Calculated properties

When a neutral interstitial nitrogen atom (N_i) in InTi3 in No. 225 (calculated in a cell of 32 atoms) is calculated with DFT-PBEsol, the density of states N(E) averaged over approximately EF ± 0.4 eV is 1.356 states/eV per atom, the spin polarization P close to the Fermi level is -6.95 % and the largest on-site spin moment is 1.025 μB. We ran MS-PBEl on nickel-site gold (Au_Ni) in L12 GeNi3 (8.33% Au substitution) and found that its density of states N(E) averaged over approximately EF ± 0.4 eV is 0.561 states/eV per atom. We ran DFT-PBEsol on a neutral missing iridium atom (v_Ir) (site 3 of 3) in GeIr4La2Sn3 in No. 115 (calculated in a cell of 30 atoms) and found that its density of states N(E) averaged over approximately EF ± 0.4 eV is 0.562 states/eV per atom. We ran DFT-r2SCAN on a neutral Ga vacancy in Mg2Ir2Ga in P4/mbm (40-atom cell) and found that its density of states N(E) averaged over approximately EF ± 0.4 eV is 0.375 states/eV per atom. When AgCu3 in P4/mmm is calculated with OFR2, the density of states N(E) averaged over approximately EF ± 0.4 eV is 0.296 states/eV per atom. We ran DFT (LDA) on a neutral missing tungsten atom (v_W) (site 2 of 3) in S2Se6TaW3 in No. 25 (calculated in a cell of 24 atoms) and found that its density of states N(E) averaged over approximately EF ± 0.4 eV is 0.274 states/eV per atom. When indium-site iron (Fe_In) in rock-salt InP in No. 225 (6.25% Fe substitution) is calculated with DFT-r2SCAN, the density of states N(E) averaged over approximately EF ± 0.4 eV is 0.455 states/eV per atom. We ran DFT-HSE06 on iridium-site ruthenium (Ru_Ir) (next to 12 Ir) in Ir7Ni in No. 225 (1 of 28 replaced) and found that its density of states N(E) averaged over approximately EF ± 0.4 eV is 0.580 states/eV per atom, its spin polarization P close to the Fermi level is -19.65 %, its total spin moment per cell is 10.85 μB and its largest on-site spin moment is 1.307 μB. We ran DFT-PBEsol on Co4Ni4Pt5 in No. 2 and found that its density of states N(E) averaged over approximately EF ± 0.4 eV is 1.198 states/eV per atom, its spin polarization P close to the Fermi level is -54.11 % and its largest on-site spin moment is 1.864 μB. When platinum-site bismuth (Bi_Pt) in B20 AlPt in No. 198 (1 of 16 replaced) is calculated with TASK, the density of states N(E) averaged over approximately EF ± 0.4 eV is 0.216 states/eV per atom. When a neutral N-on-C antisite in VW4CN4 in P3m1 (40-atom cell) is calculated with DFT-PBEsol, the density of states N(E) averaged over approximately EF ± 0.4 eV is 0.416 states/eV per atom. We ran DFT-r2SCAN on MoN5W4 in No. 187 and found that its density of states N(E) averaged over approximately EF ± 0.4 eV is 0.533 states/eV per atom.